PET-OMat-S (machine-learned potential) gives CaNiZnAl2 (space group I4mm) a shear modulus (Hill average) of 29.65 GPa, a Young's modulus (Hill average) of 77.96 GPa, an elastic constant C11 of 96.94 GPa, an elastic constant C12 of 52.73 GPa, an elastic constant C13 of 57.57 GPa and an elastic constant C33 of 102.7 GPa.

PET-MAD-S 1.6 (machine-learned potential) gives Al4NP3 (space group Amm2) a shear modulus (Hill average) of 56.31 GPa, a Young's modulus (Hill average) of 141.1 GPa, a Poisson's ratio (Hill average) of 0.253, a Vickers hardness (empirical estimate) of 8.503 GPa, a longitudinal speed of sound in a polycrystal of 8.200 km/s and a transverse speed of sound in a polycrystal of 4.716 km/s.

PET-OMAD-S (machine-learned potential) predicts that Mg2In3GaO8 (space group R-3m) has a shear modulus (Hill average) of 57.07 GPa, a Young's modulus (Hill average) of 151.2 GPa, an elastic constant C11 of 228.7 GPa, an elastic constant C12 of 104.8 GPa, an elastic constant C13 of 99.34 GPa and an elastic constant C33 of 232.9 GPa.

SevenNet-l3i5 (machine-learned potential) predicts that PdAuAg (space group I4mm) has a shear modulus (Hill average) of 32.65 GPa, a Young's modulus (Hill average) of 90.30 GPa, an elastic constant C11 of 180.6 GPa, an elastic constant C12 of 87.37 GPa, an elastic constant C13 of 119.3 GPa and an elastic constant C33 of 144.5 GPa.

PET-MAD-S 1.6 (machine-learned potential) predicts that Mo2CuAl9 (space group P312) has a shear modulus (Hill average) of 68.48 GPa, a Young's modulus (Hill average) of 171.3 GPa, an elastic constant C11 of 175.4 GPa, an elastic constant C12 of 81.01 GPa, an elastic constant C13 of 66.45 GPa and an elastic constant C33 of 265.0 GPa.

PET-MAD-S 1.6+D3(BJ) (machine-learned potential) predicts that Cs2SrCaCl6 (space group Fm-3m) has a shear modulus (Hill average) of 13.14 GPa, a Young's modulus (Hill average) of 33.68 GPa, an elastic constant C11 of 59.77 GPa, an elastic constant C12 of 8.74 GPa, an elastic constant C44 of 8.14 GPa and a Poisson's ratio (Hill average) of 0.282.

PET-OMat-S (machine-learned potential) gives Ta3Ti3Ge2Si (space group P-62m) a shear modulus (Hill average) of 88.84 GPa, a Young's modulus (Hill average) of 226.7 GPa, an elastic constant C11 of 288.1 GPa, an elastic constant C12 of 103.4 GPa, an elastic constant C13 of 126.1 GPa and an elastic constant C33 of 231.0 GPa.

MACE-MPA-0 (machine-learned potential) predicts that LaSc2NO2 (space group P-3m1) has a shear modulus (Hill average) of 103.9 GPa, a Young's modulus (Hill average) of 258.7 GPa, an elastic constant C11 of 304.4 GPa, an elastic constant C12 of 90.71 GPa, an elastic constant C13 of 101.3 GPa and an elastic constant C33 of 330.0 GPa.

PET-OMat-S+D3(BJ) (machine-learned potential) gives Cd5S2SeTe2 (space group I-4m2) a shear modulus (Hill average) of 14.20 GPa, a Young's modulus (Hill average) of 38.82 GPa, an elastic constant C11 of 74.41 GPa, an elastic constant C12 of 29.79 GPa, an elastic constant C13 of 42.90 GPa and an elastic constant C33 of 57.12 GPa.

MACE-MPA-0 (machine-learned potential) gives Cs4K3RbTe4 (space group P-43m) a shear modulus (Hill average) of 3.22 GPa, a Young's modulus (Hill average) of 8.87 GPa, a highest zone-centre vibration of the computed cell of 83.64 cm⁻¹, an energy of mixing from CsRbTe and CsKTe in the F-43m structure of 0.068 meV/atom, a Poisson's ratio (Hill average) of 0.377 and a longitudinal speed of sound in a polycrystal of 2.254 km/s.

MACE-MPA-0 (machine-learned potential) predicts that Mg4Bi2O (space group I4/mmm) has a shear modulus (Hill average) of 27.14 GPa, a Young's modulus (Hill average) of 66.97 GPa, an elastic constant C11 of 76.79 GPa, an elastic constant C12 of 21.50 GPa, an elastic constant C13 of 24.56 GPa and an elastic constant C33 of 82.61 GPa.

r²SCAN predicts that Nb3Co (space group Pm-3n) has a shear modulus (Hill average) of 89.04 GPa, a Young's modulus (Hill average) of 233.0 GPa, an elastic constant C11 of 389.3 GPa, an elastic constant C12 of 109.7 GPa, an elastic constant C44 of 65.29 GPa and a Poisson's ratio (Hill average) of 0.308.

PET-OMAD-S (machine-learned potential) predicts that MgCd4SSe4 (space group Imm2) has a shear modulus (Hill average) of 15.07 GPa, a Young's modulus (Hill average) of 41.18 GPa, a Poisson's ratio (Hill average) of 0.367, a longitudinal speed of sound in a polycrystal of 3.761 km/s, a transverse speed of sound in a polycrystal of 1.726 km/s and an elastic Debye temperature of 193.0 K.

SevenNet-l3i5 (machine-learned potential) predicts that ZnSnAsSb (space group R3m) has a shear modulus (Hill average) of 14.10 GPa, a Young's modulus (Hill average) of 38.39 GPa, an elastic constant C11 of 73.72 GPa, an elastic constant C12 of 37.40 GPa, an elastic constant C13 of 29.49 GPa and an elastic constant C33 of 76.01 GPa.

PET-OMat-S (machine-learned potential) gives GaIn6N2As5 (space group R3m) a shear modulus (Hill average) of 25.62 GPa, a Young's modulus (Hill average) of 66.90 GPa, an elastic constant C11 of 90.58 GPa, an elastic constant C12 of 38.47 GPa, an elastic constant C13 of 35.60 GPa and an elastic constant C33 of 119.0 GPa.

MACE-MPA-0 (machine-learned potential) predicts that LaHgHfSb3 (space group P21/m) has a shear modulus (Hill average) of 14.56 GPa, a Young's modulus (Hill average) of 40.01 GPa, a Poisson's ratio (Hill average) of 0.374, a longitudinal speed of sound in a polycrystal of 2.868 km/s, a transverse speed of sound in a polycrystal of 1.287 km/s and an elastic Debye temperature of 142.7 K.

PET-OMat-S (machine-learned potential) predicts that MgAg2SiSe4 (space group I-4) has a shear modulus (Hill average) of 15.85 GPa, a Young's modulus (Hill average) of 42.83 GPa, an elastic constant C11 of 63.19 GPa, an elastic constant C12 of 41.06 GPa, an elastic constant C13 of 40.71 GPa and an elastic constant C33 of 59.66 GPa.

CHGNet 0.3.0 (machine-learned potential) gives Rb3WO3F3 (space group R3) a shear modulus (Hill average) of 9.03 GPa, a Young's modulus (Hill average) of 24.10 GPa, an elastic constant C11 of 41.37 GPa, an elastic constant C12 of 22.10 GPa, an elastic constant C13 of 19.18 GPa and an elastic constant C33 of 24.88 GPa.

SevenNet-l3i5 (machine-learned potential) predicts that VCu3 (space group Pm-3m) has a shear modulus (Hill average) of 56.27 GPa, a Young's modulus (Hill average) of 151.2 GPa, an elastic constant C11 of 200.5 GPa, an elastic constant C12 of 140.8 GPa, an elastic constant C44 of 85.87 GPa and a Poisson's ratio (Hill average) of 0.343.

SevenNet-0 (machine-learned potential) gives SrCaZrPbO6 (space group R3) a shear modulus (Hill average) of 53.93 GPa, a Young's modulus (Hill average) of 140.0 GPa, an elastic constant C11 of 213.3 GPa, an elastic constant C12 of 102.5 GPa, an elastic constant C13 of 74.42 GPa and an elastic constant C33 of 142.2 GPa.

BEEF-vdW predicts that Ba2Ac2O4IBr (space group Amm2) has a shear modulus (Hill average) of 13.26 GPa, a Young's modulus (Hill average) of 34.61 GPa, a highest zone-centre vibration of the computed cell of 521.4 cm⁻¹, an energy of mixing from BaAcO2I and BaAcO2Br in the I4mm structure of 2.579 meV/atom, a Poisson's ratio (Hill average) of 0.304 and a longitudinal speed of sound in a polycrystal of 2.802 km/s.

MACE-MPA-0 (machine-learned potential) predicts that Zr2AlIn (space group I4/mmm) has a shear modulus (Hill average) of 45.71 GPa, a Young's modulus (Hill average) of 118.7 GPa, an elastic constant C11 of 124.2 GPa, an elastic constant C12 of 84.28 GPa, an elastic constant C13 of 78.34 GPa and an elastic constant C33 of 155.3 GPa.

GGA-PBEsol predicts that Zn2PbSiN4 (space group Pm) has a shear modulus (Hill average) of 54.37 GPa, a Young's modulus (Hill average) of 141.7 GPa, a Poisson's ratio (Hill average) of 0.303, a longitudinal speed of sound in a polycrystal of 5.246 km/s, a transverse speed of sound in a polycrystal of 2.790 km/s and an elastic Debye temperature of 399.5 K.

PET-MAD-S 1.6 (machine-learned potential) gives CdInGaSnAs4 (space group I-4) a shear modulus (Hill average) of 26.58 GPa, a Young's modulus (Hill average) of 68.80 GPa, a highest zone-centre vibration of the computed cell of 234.5 cm⁻¹, an energy of mixing from CdIn2SnAs4 and CdGa2SnAs4 in the I-42m structure of -2.677 meV/atom, a Poisson's ratio (Hill average) of 0.294 and a longitudinal speed of sound in a polycrystal of 4.064 km/s.